Simulation summary

Crystal  Space group  observed  Functional  Calculated band gap [eV]
CaF2  Pnma  CaF2 (Fm-3m): band gap = 12.1 eV  RS-DDH  12.25